Calculated properties

- short-circuited RuAl(001)/Al0.67Sc0.33N(0001)/RuAl(001) capacitor with a wurtzite film and Al-terminated electrodes, thickness 8 cation layers, zigzag-chain ordering of the minority cation, RuAl in the CsCl structure strained to the film's in-plane lattice, single domain, abrupt interfaces: r2SCAN+rVV10 (remark: not checked against measurements; the electrode is strained by up to 5.5%) out-of-plane polarization in the film's middle as a share of the bulk's 100 %
- a shorted capacitor of tetragonal (P4mm) KNbO3 (001) between Au(001) electrodes, 17 cation planes thick, ending in NbO2, fcc Au strained to fit the film, abrupt single-domain model: r2SCAN+rVV10 (remark: not checked against measurements; carriers spilled into the film in r2SCAN+rVV10, so barriers and fields reflect a pinned band edge, not the interface) out-of-plane polarization in the film's middle as a share of the bulk's 55 %
- a shorted capacitor of polar (Pca21) Hf0.5Zr0.5O2 (001) between O-ended IrO2(100) electrodes, 8 cation planes thick, ordered alloy, rutile IrO2 strained to fit the film, abrupt single-domain model, polarization counted from cubic fluorite: r2SCAN+rVV10 (remark: not checked against measurements; the film became distorted at an interface) out-of-plane polarization in the film's middle as a share of the bulk's 58 %
- a shorted capacitor of wurtzite AlN (0001) between O-ended RuO2(101) electrodes, 8 cation planes thick, rutile RuO2 strained to fit the film, single domain: r2SCAN+rVV10 (remark: not checked against measurements; an electrode reconstructed; an interface reacted) out-of-plane polarization in the film's middle as a share of the bulk's 97 %
- short-circuited NbN(111)/HfO2(001)/NbN(111) capacitor with a polar Pca2_1 film and Nb-terminated electrodes, 8 cation layers, rock-salt NbN strained to match the film, abrupt interfaces, single domain, polarization referenced to cubic fluorite: r2SCAN+rVV10 (remark: not checked against measurements) out-of-plane polarization in the film's middle as a share of the bulk's 111 %
- tetragonal P4mm BaTiO3(001) ferroelectric capacitor with Pt(001) electrodes under short-circuit boundary conditions, 25 cation planes thick, ending in TiO2, fcc Pt strained to fit the film, abrupt single-domain model: r2SCAN+rVV10 (remark: not checked against measurements; carriers spilled into the film in r2SCAN+rVV10, so barriers and fields reflect a pinned band edge, not the interface) out-of-plane polarization in the film's middle as a share of the bulk's 85 %
- a shorted capacitor of polar (Pca21) Hf0.5Zr0.5O2 (001) between RhAl(110) electrodes, 8 cation planes thick, ordered alloy, CsCl-type RhAl strained to fit the film, abrupt single-domain model, polarization counted from cubic fluorite: r2SCAN+rVV10 (remark: not checked against measurements) out-of-plane polarization in the film's middle as a share of the bulk's 111 %
- ferroelectric o-phase (Pca21) Hf0.5Zr0.5O2 (001) layer between two grounded W (110) contacts, single-domain ordered alloy film of 8 cation planes at a biaxial strain of -2%, atomically sharp contacts to bcc tungsten strained to match it, polarization with respect to the cubic fluorite phase: r2SCAN+rVV10 (remark: not checked against measurements) out-of-plane polarization in the film's middle as a share of the bulk's 104 %
- ferroelectric orthorhombic (Pca2_1) ZrO2(111) sandwiched between short-circuited Al(111) electrodes, single-domain film of 6 cation layers, sharp interfaces, fcc Al electrodes strained to the film lattice, P relative to cubic fluorite: r2SCAN+rVV10 (remark: not checked against measurements) out-of-plane polarization in the film's middle as a share of the bulk's 107 %